Computed values

crystal  space group  system  method  atomic volume [A^3/atom]
VS3  Cmcm  at 1 GPa  r2SCAN+D3(BJ)  16.1